Relaxed structures from a DFT study of CH3OH adsorbed on Mo(321) precovered with 6.3 I per nm²

They can include metastable forms and reference structures, such as a clean host or a free molecule. Learned potentials proposed many of the starting structures, and made any amorphous part.

A slab (CH4I7Mo66O), relaxed in rev-vdW-DF2 with the first 30 atoms held:
79
Lattice="9.9571 0 0 -1.9914 11.1768 0 0 0 25" pbc="T T F"
Mo 0 0 6
Mo 7.966 1.863 6
Mo 5.974 3.726 6
Mo 3.983 5.588 6
Mo 1.991 7.451 6
Mo 0 9.314 6
Mo 2.987 0.532 6.841
Mo 0.996 2.395 6.841
Mo 8.961 4.258 6.841
Mo 6.97 6.121 6.841
Mo 4.978 7.983 6.841
Mo 2.987 9.846 6.841
Mo 5.974 1.065 7.683
Mo 3.983 2.927 7.683
Mo 1.991 4.79 7.683
Mo 0 6.653 7.683
Mo 7.966 8.516 7.683
Mo 5.974 10.379 7.683
Mo 8.961 1.597 8.525
Mo 6.97 3.46 8.525
Mo 4.978 5.322 8.525
Mo 2.987 7.185 8.525
Mo 0.996 9.048 8.525
Mo -0.996 10.911 8.525
Mo 3.983 0.266 9.366
Mo 1.991 2.129 9.366
Mo 0 3.992 9.366
Mo 7.966 5.854 9.366
Mo 5.974 7.717 9.366
Mo 3.983 9.58 9.366
Mo 6.981 0.801 10.208
Mo 4.998 2.658 10.214
Mo 3.011 4.523 10.217
Mo 1.005 6.387 10.208
Mo -0.974 8.244 10.214
Mo 6.996 10.113 10.212
Mo 0.043 1.312 11.048
Mo 8.008 3.174 11.081
Mo 6.027 5.032 11.052
Mo 4.026 6.896 11.05
Mo 2.041 8.757 11.079
Mo 0.053 10.621 11.051
Mo 3.027 1.854 11.897
Mo 1.001 3.712 11.881
Mo -0.962 5.576 11.915
Mo 6.999 7.442 11.886
Mo 4.99 9.303 11.895
Mo 3.016 11.173 11.886
Mo 7.98 0.468 12.731
Mo 3.985 4.196 12.725
Mo 1.997 6.045 12.736
Mo 7.969 9.795 12.714
Mo 6.009 2.343 12.767
Mo 0.04 7.948 12.755
Mo 1.009 1.057 13.438
Mo 4.992 6.625 13.44
Mo 9.002 2.994 13.525
Mo 6.937 4.843 13.5
Mo 3.034 8.583 13.509
Mo 0.968 10.43 13.484
Mo 3.946 1.578 14.331
Mo 1.988 3.502 14.311
Mo 7.912 7.206 14.276
Mo 6.012 9.096 14.311
Mo 3.936 10.813 14.344
Mo -0.02 5.189 14.368
I 9.047 0.602 15.467
I 3.016 6.312 15.463
I 6.112 3.194 15.593
I 0.065 8.792 15.578
O -0.45 5.512 16.554
H 8.795 6.187 16.68
I 2.576 2.266 16.753
I 6.566 7.677 16.768
I 3.469 10.559 16.991
H 0.18 3.756 17.42
H 8.358 3.988 17.443
C -0.625 4.481 17.566
H -0.544 4.945 18.558

A slab (CH4I7Mo66O), relaxed in rev-vdW-DF2 with the first 30 atoms held:
79
Lattice="9.9571 0 0 -1.9914 11.1768 0 0 0 25" pbc="T T F"
Mo 0 0 6
Mo 7.966 1.863 6
Mo 5.974 3.726 6
Mo 3.983 5.588 6
Mo 1.991 7.451 6
Mo 0 9.314 6
Mo 2.987 0.532 6.841
Mo 0.996 2.395 6.841
Mo 8.961 4.258 6.841
Mo 6.97 6.121 6.841
Mo 4.978 7.983 6.841
Mo 2.987 9.846 6.841
Mo 5.974 1.065 7.683
Mo 3.983 2.927 7.683
Mo 1.991 4.79 7.683
Mo 0 6.653 7.683
Mo 7.966 8.516 7.683
Mo 5.974 10.379 7.683
Mo 8.961 1.597 8.525
Mo 6.97 3.46 8.525
Mo 4.978 5.322 8.525
Mo 2.987 7.185 8.525
Mo 0.996 9.048 8.525
Mo -0.996 10.911 8.525
Mo 3.983 0.266 9.366
Mo 1.991 2.129 9.366
Mo 0 3.992 9.366
Mo 7.966 5.854 9.366
Mo 5.974 7.717 9.366
Mo 3.983 9.58 9.366
Mo 6.993 0.797 10.217
Mo 4.988 2.662 10.208
Mo 3.009 4.519 10.215
Mo 1.022 6.387 10.212
Mo -0.985 8.252 10.208
Mo 6.989 10.108 10.214
Mo 2.035 8.763 11.046
Mo 0.052 1.306 11.052
Mo 8.008 3.17 11.051
Mo 6.025 5.031 11.08
Mo 4.037 6.897 11.052
Mo 0.041 10.626 11.079
Mo 3.021 1.851 11.914
Mo 1.027 3.717 11.887
Mo -0.983 5.575 11.892
Mo 6.999 7.449 11.889
Mo 5.018 9.306 11.898
Mo 2.992 11.163 11.877
Mo 7.967 0.469 12.726
Mo 5.979 2.319 12.74
Mo 1.997 6.07 12.714
Mo 0.016 7.919 12.728
Mo 4.024 4.223 12.757
Mo 7.997 9.795 12.77
Mo 8.977 2.897 13.441
Mo 2.999 8.512 13.438
Mo 0.962 1.119 13.499
Mo 7.021 4.859 13.51
Mo 4.953 6.708 13.484
Mo 1.031 10.444 13.52
Mo 1.941 3.479 14.28
Mo 0.04 5.372 14.309
Mo 7.924 7.085 14.341
Mo 5.934 9.034 14.343
Mo 3.978 10.946 14.307
Mo 3.963 1.464 14.361
I 7.004 2.622 15.461
I 1.082 8.029 15.468
I 4.04 5.08 15.583
I -1.837 10.642 15.592
O 3.575 1.793 16.551
H 2.967 2.551 16.722
I 0.59 3.96 16.768
I 4.55 9.771 16.764
I 7.402 6.889 16.983
H 1.8 11.022 17.19
C 3.306 0.761 17.542
H 2.222 0.605 17.633
H 3.737 1.072 18.504

A slab (CH4I7Mo66O), relaxed in rev-vdW-DF2 with the first 30 atoms held:
79
Lattice="9.9571 0 0 -1.9914 11.1768 0 0 0 25" pbc="T T F"
Mo 0 0 6
Mo 7.966 1.863 6
Mo 5.974 3.726 6
Mo 3.983 5.588 6
Mo 1.991 7.451 6
Mo 0 9.314 6
Mo 2.987 0.532 6.841
Mo 0.996 2.395 6.841
Mo 8.961 4.258 6.841
Mo 6.97 6.121 6.841
Mo 4.978 7.983 6.841
Mo 2.987 9.846 6.841
Mo 5.974 1.065 7.683
Mo 3.983 2.927 7.683
Mo 1.991 4.79 7.683
Mo 0 6.653 7.683
Mo 7.966 8.516 7.683
Mo 5.974 10.379 7.683
Mo 8.961 1.597 8.525
Mo 6.97 3.46 8.525
Mo 4.978 5.322 8.525
Mo 2.987 7.185 8.525
Mo 0.996 9.048 8.525
Mo -0.996 10.911 8.525
Mo 3.983 0.266 9.366
Mo 1.991 2.129 9.366
Mo 0 3.992 9.366
Mo 7.966 5.854 9.366
Mo 5.974 7.717 9.366
Mo 3.983 9.58 9.366
Mo 6.989 0.797 10.212
Mo 5.006 2.663 10.215
Mo 2.997 4.529 10.23
Mo 1.019 6.378 10.221
Mo -0.967 8.248 10.212
Mo 6.978 10.113 10.202
Mo 2.047 8.758 11.049
Mo 0.043 10.624 11.038
Mo 0.041 1.315 11.072
Mo 8.016 3.173 11.058
Mo 6.015 5.035 11.052
Mo 4.031 6.899 11.082
Mo 2.998 1.847 11.864
Mo 1.016 3.725 11.921
Mo -0.963 5.586 11.906
Mo 6.989 7.44 11.89
Mo 5.007 9.313 11.887
Mo 3.021 11.17 11.895
Mo 5.963 2.333 12.73
Mo 4.007 4.188 12.746
Mo 0.016 7.923 12.715
Mo 7.98 9.79 12.71
Mo 7.991 0.482 12.759
Mo 2.014 6.079 12.807
Mo 6.987 4.757 13.44
Mo 1.003 10.387 13.432
Mo 1.016 1.111 13.489
Mo 8.911 2.982 13.498
Mo 5.04 6.733 13.514
Mo 2.961 8.571 13.487
Mo 3.966 1.61 14.316
Mo 1.981 3.314 14.294
Mo 8.025 7.28 14.277
Mo 5.927 8.962 14.341
Mo 3.931 10.898 14.338
Mo -0.033 5.345 14.382
I 5.078 4.627 15.537
I -0.929 9.883 15.464
I 8.089 1.274 15.568
I 2.011 7.04 15.626
H 7.768 5.368 16.235
O 8.428 6.1 16.215
I 4.506 0.483 16.771
I 0.945 3.663 16.811
I 5.396 8.735 16.997
H -0.492 7.346 17.488
C 8.679 6.589 17.574
H 7.755 7.032 17.964
H -0.93 5.75 18.189

A slab (CH4I7Mo66O), relaxed in rev-vdW-DF2 with the first 30 atoms held:
79
Lattice="9.9571 0 0 -1.9914 11.1768 0 0 0 25" pbc="T T F"
Mo 0 0 6
Mo 7.966 1.863 6
Mo 5.974 3.726 6
Mo 3.983 5.588 6
Mo 1.991 7.451 6
Mo 0 9.314 6
Mo 2.987 0.532 6.841
Mo 0.996 2.395 6.841
Mo 8.961 4.258 6.841
Mo 6.97 6.121 6.841
Mo 4.978 7.983 6.841
Mo 2.987 9.846 6.841
Mo 5.974 1.065 7.683
Mo 3.983 2.927 7.683
Mo 1.991 4.79 7.683
Mo 0 6.653 7.683
Mo 7.966 8.516 7.683
Mo 5.974 10.379 7.683
Mo 8.961 1.597 8.525
Mo 6.97 3.46 8.525
Mo 4.978 5.322 8.525
Mo 2.987 7.185 8.525
Mo 0.996 9.048 8.525
Mo -0.996 10.911 8.525
Mo 3.983 0.266 9.366
Mo 1.991 2.129 9.366
Mo 0 3.992 9.366
Mo 7.966 5.854 9.366
Mo 5.974 7.717 9.366
Mo 3.983 9.58 9.366
Mo 6.996 0.806 10.215
Mo 5.016 2.661 10.225
Mo 3.008 4.508 10.202
Mo 1.019 6.381 10.212
Mo -0.975 8.249 10.21
Mo 6.981 10.117 10.224
Mo 4.028 6.892 11.049
Mo 2.035 8.762 11.042
Mo 0.027 10.617 11.035
Mo 0.029 1.309 11.064
Mo 8.017 3.172 11.087
Mo 6.015 5.043 11.057
Mo 2.986 1.832 11.881
Mo 1.018 3.719 11.928
Mo -0.979 5.587 11.858
Mo 6.992 7.424 11.905
Mo 5.002 9.32 11.907
Mo 3.012 11.168 11.872
Mo 6.028 2.349 12.734
Mo 3.985 4.227 12.732
Mo 2.037 6.125 12.716
Mo 0.014 7.937 12.738
Mo 8 9.796 12.736
Mo 8.022 0.518 12.829
Mo 1.079 1.067 13.486
Mo 9.02 2.946 13.523
Mo 6.984 4.816 13.507
Mo 5.018 6.688 13.517
Mo 2.997 8.481 13.474
Mo 0.978 10.277 13.478
Mo 3.949 1.502 14.244
Mo 5.99 9.079 14.232
Mo 2 3.548 14.334
Mo -0.021 5.356 14.268
Mo 3.765 10.919 14.293
Mo 8.002 7.186 14.363
I 4.953 3.723 15.447
H -0.539 9.036 15.717
I 8.035 0.273 15.776
O -1.227 8.43 16.087
I 2.176 9.403 16.054
I 8.369 4.072 16.187
I 1.82 1.429 16.258
I 5.565 7.256 16.325
I 1.813 5.541 16.405
C -1.006 8.182 17.493
H -0.091 7.591 17.642
H 8.084 7.617 17.854
H -0.94 9.142 18.023

A slab (CH4I7Mo66O), relaxed in rev-vdW-DF2 with the first 30 atoms held:
79
Lattice="9.9571 0 0 -1.9914 11.1768 0 0 0 25" pbc="T T F"
Mo 0 0 6
Mo 7.966 1.863 6
Mo 5.974 3.726 6
Mo 3.983 5.588 6
Mo 1.991 7.451 6
Mo 0 9.314 6
Mo 2.987 0.532 6.841
Mo 0.996 2.395 6.841
Mo 8.961 4.258 6.841
Mo 6.97 6.121 6.841
Mo 4.978 7.983 6.841
Mo 2.987 9.846 6.841
Mo 5.974 1.065 7.683
Mo 3.983 2.927 7.683
Mo 1.991 4.79 7.683
Mo 0 6.653 7.683
Mo 7.966 8.516 7.683
Mo 5.974 10.379 7.683
Mo 8.961 1.597 8.525
Mo 6.97 3.46 8.525
Mo 4.978 5.322 8.525
Mo 2.987 7.185 8.525
Mo 0.996 9.048 8.525
Mo -0.996 10.911 8.525
Mo 3.983 0.266 9.366
Mo 1.991 2.129 9.366
Mo 0 3.992 9.366
Mo 7.966 5.854 9.366
Mo 5.974 7.717 9.366
Mo 3.983 9.58 9.366
Mo 6.982 0.805 10.229
Mo 5.002 2.657 10.216
Mo 3.02 4.521 10.222
Mo 1.02 6.374 10.207
Mo -0.98 8.251 10.211
Mo 6.995 10.107 10.217
Mo 0.041 1.303 11.05
Mo 0.044 10.629 11.043
Mo 7.999 3.177 11.076
Mo 6.026 5.025 11.069
Mo 4.026 6.894 11.056
Mo 2.031 8.758 11.062
Mo 3.026 1.854 11.88
Mo 1.002 3.7 11.891
Mo -0.978 5.584 11.915
Mo 7.006 7.436 11.87
Mo 4.994 9.28 11.884
Mo 2.995 11.171 11.926
Mo 7.983 0.471 12.711
Mo 4.036 4.204 12.744
Mo 1.99 6.094 12.737
Mo 0.027 7.99 12.693
Mo 6.017 2.37 12.83
Mo 8.018 9.793 12.766
Mo 0.953 1.008 13.44
Mo 4.947 6.612 13.444
Mo 9.033 2.976 13.489
Mo 7.035 4.833 13.543
Mo 3.016 8.539 13.532
Mo 1.03 10.351 13.528
Mo 5.958 8.956 14.239
Mo 3.775 1.595 14.345
Mo 1.992 3.352 14.257
Mo 0.013 5.445 14.29
Mo 7.908 7.17 14.323
Mo 3.991 10.941 14.266
H 0.463 7.966 15.334
I 3.181 5.538 15.496
I 7.364 10.957 15.536
I 6.11 2.2 15.73
O -0.093 7.266 15.798
I 0.011 3.443 16.328
I 4.079 9.029 16.377
I 0.93 11.052 16.37
I 6.802 5.804 16.463
C 0.085 7.343 17.247
H 1.159 7.292 17.473
H -0.347 8.284 17.612
H -0.441 6.485 17.678
